{"formula": "KNaTa2Si4O14", "sg": "Pc, No. 7", "xc": "HSE", "calculated VBM–CBM gap [eV]": 5.65}
{"formula": "CeOBr2", "sg": "P63/mmc, No. 194", "xc": "HSE06+D3", "magnetic moment [Bohr magnetons per atom]": 0.00}
{"formula": "MgZn2As2", "sg": "Ibca, No. 73", "xc": "r²SCAN", "shear modulus of elasticity [GPa]": 33, "E-modulus [GPa]": 84}
{"formula": "MgSi2B2O8", "sg": "Pnma", "xc": "r²SCAN", "clamped-ion dielectric permittivity ε(∞)": 2.68, "lowest zone-center optical phonon frequency [cm⁻¹]": 107, "wavenumber of the highest vibrational mode at the Brillouin zone center with TO–LO splitting [cm⁻¹]": 1338, "mean wavenumber of the polar vibrational modes [cm⁻¹]": 330}
{"formula": "PbAl2Te4(310) surface", "sg": "I422, No. 97", "xc": "r2SCAN+rVV10", "γ_surf [J/m^2]": 0.31}
{"formula": "BaNb3O6", "sg": "P6322", "xc": "r²SCAN", "shear modulus of elasticity [GPa]": 59, "E-modulus [GPa]": 152}
{"formula": "SrB2O4", "sg": "Pccn", "xc": "HSE", "calculated lowest direct bandgap [eV]": 7.38}
{"formula": "NaSr3Ta4O12", "sg": "Im-3", "xc": "r²SCAN", "formation energy [eV atom⁻¹]": -3.09}
{"formula": "Sc2CuGa8", "sg": "P4/mmm", "case": "(001) surface", "xc": "r²SCAN", "electron work function [eV]": 4.48}
{"formula": "Mg3WO6", "sg": "Pc", "xc": "r2SCAN+U", "bulk modulus B_0 [GPa]": 160}
{"formula": "K18Pr16Se3S32", "sg": "P2, No. 3", "xc": "r2SCAN+rVV10", "formation energy [eV atom⁻¹]": -2.04}
{"formula": "Mo5P4Te2", "sg": "R3m, No. 160", "xc": "r2SCAN+D4", "ρ_calc [g cm⁻³]": 7.56, "DOS at the Fermi level [per eV per atom]": 0.334}
{"formula": "PdAu3H", "sg": "P4/nmm, No. 129", "case": "start: r²SCAN", "xc": "G₀W₀@r2SCAN", "inelastic lifetime τ of 2 eV electrons in the G0W0 approximation [fs]": 13.4, "G0W0 electron inelastic mean free path at 2 eV [nm]": 16.3, "τ_h at 2 eV (G₀W₀) [fs]": 19.0, "G0W0 hole inelastic mean free path at 2 eV [nm]": 4.5, "G0W0 electron inelastic mean free path at 5 eV [nm]": 3.4}
{"formula": "Cu2Zn3Se5", "sg": "R3m, No. 160", "xc": "r²SCAN", "photon-energy span of the optically clear window above the lowest-lying plasmon mode [eV]": 0.00, "spectral bandwidth of optical hyperbolicity [eV]": 0.39, "C*_ab": 17, "CIE L*": 35, "CIE a*": -5, "b* (yellowness/blueness)": -16}
{"formula": "NF3·3HF", "sg": "R-3", "xc": "HSE", "calculated VBM–CBM gap [eV]": 9.39}
{"formula": "delafossite CuGaO2", "case": "temperature: 300", "xc": "r2SCAN+U", "c-axis lattice thermal conductivity at 300 K from the Boltzmann transport equation with r2SCAN+U [W m-1 K-1]": 36.27, "gain in phonon thermal conductivity at 300 K with a single isotope per element (r2SCAN with a Hubbard U) [%]": 1.7}